Computed values

According to PBEsol, the (101) face of SrMnSb2 (space group P4/nmm) (12.2 Å film) (remark: not the ground state) has a workfunction of 3.96 eV.
According to r2SCAN+SOC, the (100) face of YPd2Si2 (space group I4/mmm) (10.2 Å film) has a workfunction of 4.34 eV.
According to rev-vdW-DF2, a sheet of LiAlP2S6 (space group C2/c) (2 layers) has an ionization potential of 6.58 eV.
According to PET-OMat-S (machine-learned potential), the (010) face of Zr3NbN3 (space group Cmcm) (9.0 Å film) has a surface energy γ of 1.39 J/m^2.